First-principles data

HSE06 hybrid DFT predicts that Li$_2$GeSe$_3$ (No. 9) has a calculated direct band gap of 2.27 eV and a calculated band-gap energy (incl. SOC) of 2.20 eV.